Simulation summary

Within r²SCAN+rVV10, tetragonal ReIn2H5 in I4mm, No. 107 is found to have a rhenium electric field gradient (Vzz) of -13.3 ×10²¹ V/m², a rhenium electric field gradient (EFG) asymmetry parameter of 0.00, an unsigned quadrupole coupling constant (QCC) of Re of 623 MHz, a Re NQR frequency ν_NQR (highest line) of 187 MHz, an indium electric field gradient (Vzz) of -55.2 ×10²¹ V/m² and an indium electric field gradient (EFG) asymmetry parameter of 0.06.

rhombohedral RbBa3SbO6 in R-3c, No. 167 was studied in HSE, where its computed Eg (direct) equals 4.28 eV, its computed E_gap with SO coupling equals 4.26 eV and its computed SOC-corrected minimum direct gap equals 4.26 eV.

monoclinic GeAsSe in C2/m, No. 12 was studied in r²SCAN+rVV10, where its second-order elastic constant C44 equals 24.3 GPa, its second-order elastic constant C55 equals 17.8 GPa, its second-order elastic constant C66 equals 4.9 GPa, its second-order elastic constant C15 equals 3.3 GPa, its second-order elastic constant C25 equals -3.7 GPa and its second-order elastic constant C35 equals 6.8 GPa.

monoclinic Ta2VTe6 in C2/m, No. 12 was studied in r²SCAN+rVV10 (remark: metallic, and in good metals electrons carry most of the heat), where its K/μ equals 1.53, its longitudinal sound velocity equals 2.72 km/s, its shear wave velocity equals 1.61 km/s, its mean acoustic wave velocity equals 1.78 km/s, its Debye temperature (ΘD) equals 175 K and its glass limit of κ_lat equals 0.36 W/m-K.

trigonal Ba3BiFe2O9 in P-3m1, No. 164 was studied in r²SCAN+U, where its d ln M/d ln V equals 0.15 and its inverse volume compressibility equals 143 GPa.

orthorhombic Bi2ClF5 in Immm, No. 71 was studied in r²SCAN, where its E_form equals -2.35 eV per atom.

Within r²SCAN, orthorhombic CaPtSb in Pnma, No. 62 (remark: metallic, and in good metals electrons carry most of the heat) is found to have a K/μ of 2.27, a longitudinal sound velocity of 4.05 km/s, a shear wave velocity of 2.13 km/s, a mean acoustic wave velocity of 2.38 km/s, a Debye temperature (ΘD) of 252 K and a glass limit of κ_lat of 0.58 W/m-K.

cubic Cs2KIrCl6 in Fm-3m, No. 225 was studied in HSE, where its computed Eg (direct) equals 3.55 eV, its computed E_gap with SO coupling equals 3.35 eV and its computed SOC-corrected minimum direct gap equals 3.35 eV.

Within r²SCAN+U, Li3Ni3MnO8 in P-1 is found to have an electron effective mass me* (6° off the b-axis) of 2.1 mₑ, an electron effective mass at 20° from the normal to the ab plane of 14 mₑ and an electron effective mass at 15° from the normal to the bc plane of 24 mₑ.

L21 Pd2MnIn was studied in r²SCAN, where its imaginary part of the dielectric constant due to interband transitions at 0.5 eV equals 13, its imaginary part of the dielectric constant due to interband transitions at 0.75 eV equals 4.7, its imaginary part of the dielectric constant due to interband transitions at 1 eV equals 5.4, its imaginary part of the dielectric constant due to interband transitions at 1.25 eV equals 5.7, its imaginary part of the dielectric constant due to interband transitions at 1.5 eV equals 6.7 and its imaginary part of the dielectric constant due to interband transitions at 2 eV equals 6.6.

Within r²SCAN, tetragonal La2AuGa4Al3 in P-4m2, No. 115 is found to have a density of states at the Fermi level of 0.23 per eV per atom.

Within r²SCAN+U, monoclinic Tl2Fe(SO4)2·6H2O in P21/c, No. 14 is found to have an electron density-of-states effective mass of 0.86 mₑ, an effective density of states in the conduction band at 300 K of 2e+19 cm^-3, an energy distance to the next-lowest conduction band with the same spin orientation of 0.07 eV, an opposite-spin CB edge relative to the overall CB minimum of 0.02 eV, a valence band DOS mass of 21 mₑ and an effective density of states in the valence band at 300 K of 2.5e+21 cm^-3.

Within r²SCAN, rhombohedral CoCrN2 in R3m, No. 160 is found to have a cobalt electric field gradient (Vzz) of -0.69 ×10²¹ V/m², a cobalt electric field gradient (EFG) asymmetry parameter of 0.00, an unsigned quadrupole coupling constant (QCC) of Co of 7.02 MHz, a Co NQR frequency ν_NQR (highest line) of 1.51 MHz, a chromium electric field gradient (Vzz) of -0.86 ×10²¹ V/m² and a chromium electric field gradient (EFG) asymmetry parameter of 0.00.

Within r²SCAN shifted to the HSE06 gap, tetragonal CuFeSe2 (copper iron selenide) in P-42m, No. 111 is found to have a refractive index at 589 nm (E ⊥ c) of 4.78 and a refractive index at 589 nm for light polarized along c of 5.18.

Cs3Ca2CdBr9 in P-3m1 was studied in r²SCAN+rVV10, where its mh (∥ ab) equals 1.8 mₑ and its mh* (∥ c) equals 1.8 mₑ.

Within r²SCAN, tetragonal Nb5Cu4Si4 in I4/m, No. 87 is found to have a ρλ figure of merit along the worst transport axis of 32.0 ×10⁻¹⁶ Ω m².

Within r²SCAN, Ca2CuGeSi2 in Fmmm is found to have an unsigned quadrupole coupling constant (QCC) of Ge of 26.2 MHz, a Ge NQR frequency ν_NQR (highest line) of 4.35 MHz, a silicon electric field gradient (Vzz) of -2.26 ×10²¹ V/m² and a silicon electric field gradient (EFG) asymmetry parameter of 0.79.

Within r²SCAN+rVV10, NH4AgMoS4 in I-4 is found to have an unsigned quadrupole coupling constant (QCC) of H of 0.210 MHz, a H NQR frequency ν_NQR (highest line) of 0.159 MHz, a sulfur electric field gradient (Vzz) of 4.00 ×10²¹ V/m², a sulfur electric field gradient (EFG) asymmetry parameter of 0.98, an unsigned quadrupole coupling constant (QCC) of S of 6.71 MHz and a S NQR frequency ν_NQR (highest line) of 3.86 MHz.

Within r²SCAN+rVV10, rhombohedral PtSe in R-3m, No. 166 is found to have an E_form of -0.32 eV per atom.

Within r²SCAN+U, monoclinic Co2IO6 in P2/m, No. 10 is found to have a magnetization M of 0.00 Bohr magnetons per atom.

Within r²SCAN, orthorhombic Pt2MnSi in Cmcm, No. 63 is found to have a density of states at the Fermi level of 0.23 per eV per atom.

Within r²SCAN+rVV10, monoclinic RbMgSnTe3 in P21/m, No. 11 is found to have a mean net atomic charge of Rb from Bader analysis of 0.79 e, a mean net atomic charge of Mg from Bader analysis of 1.60 e, a mean net atomic charge of Sn from Bader analysis of 0.78 e and a mean net atomic charge of Te from Bader analysis of -1.06 e.

Within r²SCAN, trigonal YScAu2Si2 in P3m1, No. 156 is found to have a mean atomic volume of 19.0 Å3/atom.

cubic ThFe4As12 in Im-3, No. 204 was studied in r²SCAN, where its thorium 6d occupation number per atom equals 2.6, its thorium 5f occupation number per atom equals 0.8, its normalized first moment of the occupied Th 5f projected density of states about the VBM equals -1.86 eV, its iron 3d occupation number per atom equals 7.1, its normalized first moment of the occupied Fe 3d projected density of states about the VBM equals -1.51 eV and its arsenic 4s occupation number per atom equals 1.6.